DFT results

Within r²SCAN on r²SCAN+rVV10 geometries, an N atom (bonded to 2 C and Hf, and to Si of the surface) of intact adsorbed Hf(NEt2)4 on amorphous SiO2 with 4.1 F per nm² (coverage 0.69 per nm²) (remark: one small patch, and a learned potential made the glass; the surface is metastable, as it has a lower form) is found to have a Bader charge of N (ground state) of -1.44 e, a Bader charge of N (with the core hole, counting its charge) of -1.28 e and an adsorbate's gain of Bader electrons with the core hole (which overstates the charge transfer) of 0.15.

Within r²SCAN, the C–vacancy complex (C_B–V_N) in hexagonal boron nitride (experimental lattice constants, q = 0) (remark: the vacancy's electrons may be shared out unevenly) is found to have a Bader charge of N (one atom 1.8 Å from the defect's centre) of -1.92 e, a Bader charge of N (one atom 1.9 Å from the defect's centre) of -1.93 e, a Bader charge of B (mean over 2 atoms 1.9 Å from the defect's centre) of 1.48 e, a Bader charge of N (mean over 2 atoms 2.5 Å from the defect's centre) of -2.19 e, a Bader charge of B (mean over 2 atoms 2.5 Å from the defect's centre) of 2.21 e and a Bader charge of B (one atom 3.1 Å from the defect's centre) of 2.21 e.

Within r²SCAN on r²SCAN+rVV10 geometries, an N atom (in C8H25N4Sn; bonded to 2 C and Sn, and to Hf of the surface) of reacted Sn(NMe2)4 (turned into C8H25N4Sn (with H from the slab, on Hf and O)) on hydroxylated monoclinic (-111) HfO2 with surface densities of 2.3 × 10¹⁴ cm⁻² terminal OH, 2.3 × 10¹⁴ cm⁻² bridging OH and 2.3 × 10¹⁴ cm⁻² H2O (adsorbate coverage of 0.76 per nm²) (remark: other products may be lower) is found to have a Bader charge of N (ground state) of -1.22 e, a Bader charge of N (with the core hole, counting its charge) of -1.18 e and an adsorbate's gain of Bader electrons with the core hole (which overstates the charge transfer) of 0.20.

Hf on Al's site next to N on O's site in α-Al2O3 (R-3c) (charge 0, atom: N with 3 Al at 1.84 to 1.94 Å and 1 Hf at 2.01 Å, part of the defect) was studied in r²SCAN, where its Bader charge of N (ground state) equals -2.10 e.